Computed values

crystal, symmetry, theory, mixing energy relative to Ga4P3As and Ga4N3As in the Amm2 structure [meV/atom]
AsGa4NP2, "Ima2, No. 46", MACE-MPA-0 (machine-learned potential), 72.71